An O atom (bonded to 2 In and 2 Ga; 2.53 Å from the defect) at an O vacancy holding one H (charge -1; as H on metal; the missing O was bonded to 1 In, 1 Ga and 2 Zn; nearest metals Zn at 1.7 Å, Zn at 1.8 Å, Ga at 1.8 Å, In at 2.6 Å and Zn at 3.3 Å) in amorphous InGaZnO₄ quenched at 270 K/ps was studied in DFT-r2SCAN (remark: not checked against measurements; a learned potential made the glass; it may ionize in a larger cell; metals trap two of the electrons, and in HSE06 such forms are almost never as stable as charge +1; without the cell's charged background, about 0.2 eV higher per unit of positive charge; with the core hole its sign may differ), where its initial-state ΔBE(O 1s) vs. the O mean in the defect-free film equals 0.20 eV and its ΔEB(O 1s, initial state) with respect to the same site in the defect-free cell equals -0.36 eV.